At the PBEsol level, the band of the bend of NH bonded to C and Si (mixed with the antisymmetric deformation of CH3 bonded to C; the higher in wavenumber of 2 such; one mode per cell) at the reacting site before the step O-H* + O-SiH2(NHtBu)* → (O)2SiH2* + tBuNH2 (earlier: SiH2(NHtBu)2 binds at O-H and loses NHtBu as tBuNH2) on InGaZnO<sub>4</sub> (amorphous, surface OH: 6.9 nm⁻²) (1.2 nm² cell) (remark: not checked against measurements; one small patch, and a learned potential made the glass; rough, from few k-points) shows an infrared band strength per cell, summed over the two in-plane axes of 6.8 km/mol. At the rev-vdW-DF2 level, the band of the O-H stretch of OH bonded to Al and Si (mixed with the O-H stretch of weakly hydrogen-bonded OH bonded to Si; one mode per cell) at the reacting site after the step O-SiMe3* + Al2Me6 → O-Al2Me5* + SiMe4 (earlier: SiMe3(NMe2) binds at O-H and loses NMe2 as HNMe2) on SiO<sub>2</sub>(101) (α-cristobalite, 4.9 single silanols/nm²) (1.6 nm² cell) (remark: not checked against measurements; the product may have lower forms) shows an IR intensity per cell from the dynamic dipole normal to the surface of 5.9 km/mol. According to PBEsol, the band of the rock of CH3 bonded to Mo and Si (mixed with the rock of CH3 bonded to Si; the highest in wavenumber of 3 such; one mode per cell) at the reacting site after the step SiHMe3 → SiMe3* + H* on pristine Mo(110) slab (1.1 nm² cell) (remark: not checked against measurements; the product may have lower forms) has an IR intensity per cell from the dynamic dipole normal to the surface of 27 km/mol. At the r2SCAN+rVV10 level, the band of the symmetric W-F stretch of F bonded to W (one mode per cell) at the reacting site after the step WF6 → WF5* + F* on Ru(0001) with a (2×2) O adlayer at quarter-monolayer coverage in hcp hollows (1.0 nm² cell) (remark: not checked against measurements; the product may have lower forms) shows an IR intensity per cell from the dynamic dipole normal to the surface of 140 km/mol. According to PBEsol, the band of the antisymmetric Si-N stretch of NH bonded to two Si (one mode per cell) at the reacting site after the step N-H* + SiMe3(NMe2) → N-SiMe3* + HNMe2 on NH<sub>2</sub>/NH-terminated β-Si<sub>3</sub>N<sub>4</sub>(10-10) (4.5 NH<sub>2</sub> nm⁻², 4.5 NH nm⁻²) (1.3 nm² cell) (remark: not checked against measurements; the product may have lower forms) has an IR intensity per cell from the dynamic dipole normal to the surface of 140 km/mol. According to r2SCAN+rVV10, the band of the antisymmetric Hf-O stretch of O bonded to three Hf (mixed with the antisymmetric Hf-O stretch of O bonded to two Hf; the highest in wavenumber of 3 such; one mode per cell) at the reacting site after the step O-H* + (O)2HfCl2* → (O)3HfCl* + HCl (earlier: HfCl4 binds at O-H and loses Cl as HCl, then the grafted group loses Cl as HCl to another O-H; one surface proton had also moved) on hydroxylated m-HfO<sub>2</sub>(001) with 7.6 bridging OH/nm² (1.1 nm² cell) (remark: not checked against measurements; the product may have lower forms) has an IR intensity per cell from the dynamic dipole normal to the surface of 120 km/mol. At the PBEsol level, the band of the Si-Ge stretch of GeH3 bonded to Si (mixed with the motion of the slab's own bonds; 2 modes per cell) at the reacting site after the step Ge2H6(g) → GeH3* + GeH3* (at an adatom and the nearest rest atom (bare Si and bare Si)) on adsorbate-free Si(111)-2×2 surface with adatoms (1.5 nm² cell) (remark: not checked against measurements; the product may have lower forms; less sure, as it couples to atoms that were held; rough, from few k-points) shows an infrared band strength per cell, summed over the two in-plane axes of 0.9 km/mol.